First-principles data

S-decorated O vacancy near the interface of amorphous SiO2 on amorphous InGaZnO4, in the amorphous InGaZnO4, 6.4 Å away from interface 1 | TASK (remark: one site in one model; the glass itself may hold the carrier; the passivant doesn't stay bonded at the defect; includes a wider rearrangement of the stack; an unsure charge correction; the same calculation in HSE06 missed its lab check) | transition level above valence band of amorphous InGaZnO4 (+6/+4): 0.78 eV